DFT results

We ran r2SCAN on cubic YbAc2Mg in Fm-3m and found that its closest Ac–Mg contact distance is 3.64 Å and its closest Yb–Ac contact distance is 3.64 Å.

When orthorhombic NiVO(PO4)2 in Pnma is calculated with r²SCAN+U, the closest P–O contact distance is 1.51 Å, the closest V–O contact distance is 1.64 Å and the closest Ni–O contact distance is 1.98 Å.

When hexagonal Mo2Mn3Si in P63/mmc is calculated with r2SCAN, the Mn–Mn nearest-neighbor distance is 2.32 Å, the closest Mn–Si contact distance is 2.42 Å and the closest Mo–Mn contact distance is 2.79 Å.

We ran r2SCAN on rhombohedral W2CrMn3 in R-3m and found that its closest Cr–Mn contact distance is 2.37 Å and its closest W–Mn contact distance is 2.78 Å.

We ran r²SCAN+rVV10 on Fr2RuBr6 in Fm-3m and found that its closest Ru–Br contact distance is 2.50 Å and its closest Fr–Br contact distance is 3.79 Å.

We ran r²SCAN+U on monoclinic Hg2VF8 in C2/m and found that its closest V–F contact distance is 1.78 Å and its closest Hg–F contact distance is 2.26 Å.

When trigonal Cs2PdPoO6 in P-3m1 is calculated with r2SCAN, the closest Pd–O contact distance is 2.02 Å, the closest Po–O contact distance is 2.08 Å and the closest Cs–O contact distance is 3.20 Å.

We ran r2SCAN on monoclinic Cs2Ag2PbF6 in C2/m and found that its closest Ag–F contact distance is 2.17 Å, its closest Pb–F contact distance is 2.44 Å and its closest Cs–F contact distance is 2.95 Å.

We ran r2SCAN on Sc3Ru3GeP2 in P-62m and found that its closest Ru–Ge contact distance is 2.48 Å, its closest Ru–P contact distance is 2.51 Å and its closest Sc–P contact distance is 2.70 Å.

When C6H5F4NO3S in P21/c is calculated with r²SCAN+rVV10, the closest C–H contact distance is 1.08 Å, the closest C–F contact distance is 1.33 Å, the closest C–N contact distance is 1.33 Å, the closest N–F contact distance is 1.36 Å and the closest O–S contact distance is 1.45 Å.

When monoclinic C3H4Cl2N4O4 in Cc is calculated with r²SCAN+rVV10, the closest H–N contact distance is 1.02 Å, the closest C–H contact distance is 1.09 Å, the closest O–N contact distance is 1.20 Å, the closest C–N contact distance is 1.31 Å, the C–C nearest-neighbor distance is 1.51 Å and the closest C–Cl contact distance is 1.72 Å.

When tetragonal Mo3Si4 in I4/mmm is calculated with r2SCAN, the closest Mo–Si contact distance is 2.56 Å.

We ran r2SCAN on BaNiIrGa in R3m and found that its closest Ir–Ga contact distance is 2.49 Å, its closest Ni–Ir contact distance is 2.49 Å and its closest Ba–Ni contact distance is 3.17 Å.

When triclinic C18H11IN2O in P-1 is calculated with r²SCAN+rVV10, the closest C–H contact distance is 1.08 Å, the closest C–O contact distance is 1.24 Å, the closest C–N contact distance is 1.32 Å, the C–C nearest-neighbor distance is 1.37 Å and the closest C–I contact distance is 2.07 Å.

When chenite Pb4Cu(SO4)2(OH)6 is calculated with r²SCAN+U, the closest H–O contact distance is 0.97 Å, the closest S–O contact distance is 1.48 Å, the closest Cu–O contact distance is 1.95 Å and the closest Pb–O contact distance is 2.37 Å.

We ran r2SCAN on orthorhombic LaZr in Pbcm and found that its Zr–Zr nearest-neighbor distance is 3.14 Å and its closest La–Zr contact distance is 3.24 Å.

When monoclinic C13H16N2O9 in P21 is calculated with r²SCAN+rVV10, the closest H–O contact distance is 0.98 Å, the closest H–N contact distance is 1.03 Å, the closest C–H contact distance is 1.08 Å, the closest C–O contact distance is 1.21 Å, the C–C nearest-neighbor distance is 1.36 Å and the closest C–N contact distance is 1.36 Å.

When tetragonal Ac2Mn2As2O3 in I4/mmm is calculated with r2SCAN, the closest Mn–O contact distance is 2.10 Å, the closest Ac–O contact distance is 2.47 Å and the closest Mn–As contact distance is 2.66 Å.

We ran r2SCAN on Sr3InAlO6 in R-3c and found that its closest Al–O contact distance is 1.95 Å, its closest In–O contact distance is 2.20 Å and its closest Sr–O contact distance is 2.53 Å.

When monoclinic SrCa6Zn2 in C2/m is calculated with r2SCAN, the closest Ca–Zn contact distance is 3.10 Å and the closest Sr–Zn contact distance is 3.59 Å.

We ran r2SCAN on trigonal Li3ScP2 in P-3m1 and found that its closest Li–P contact distance is 2.40 Å, its Li–Li nearest-neighbor distance is 2.51 Å and its closest Sc–P contact distance is 2.77 Å.

We ran r²SCAN+rVV10 on Cs3KAu2H6 in P-3m1 and found that its closest Au–H contact distance is 1.72 Å, its closest K–H contact distance is 2.70 Å and its closest Cs–H contact distance is 2.93 Å.

We ran r²SCAN+rVV10 on orthorhombic K2MoS4 in Pnma and found that its closest Mo–S contact distance is 2.18 Å and its closest K–S contact distance is 3.11 Å.

We ran r2SCAN on rhombohedral YbIn2P2 in R-3m and found that its closest In–P contact distance is 2.62 Å and its closest Yb–P contact distance is 2.89 Å.